First-principles data

When the tetragonal Sr₂Mn₃Sb₂O₂(1 1 8) surface in I4/mmm, tetragonal (terminated by a half layer of Mn, with SrSb beneath) is calculated with r2SCAN, the specific surface energy is 0.75 J/m^2.
We ran r2SCAN+rVV10 on a neutral missing bismuth atom (v_Bi) in tetradymite-type Bi₂Te₂Se (Bi-rich conditions) (remark: ends as Te on Bi's site beside a vacancy of Te) and found that its defect formation enthalpy ΔH_f is 2.37 eV.
When interstitial O in Bi2Mo3O12 in P21/c (in the growth that favours it most) is calculated with r2SCAN with HSE06 band edges (remark: further charges may be stable), the charge-state +2 formation energy (E_F at the VB maximum) is 0.26 eV, the charge-state +1 formation energy (E_F at the VB maximum) is 1.30 eV, the charge-state 0 formation energy (E_F at the VB maximum) is 2.38 eV, the charge-state -1 formation energy (E_F at the VB maximum) is 4.43 eV and the charge-state -2 formation energy (E_F at the VB maximum) is 6.18 eV.
When As vacancy in HoAsO4 in I41/amd is calculated with r2SCAN with HSE06 band edges, the N_unpaired (q = -3) is 0.00, the N_unpaired (q = -4) is 1 and the N_unpaired (q = -5) is 0.00.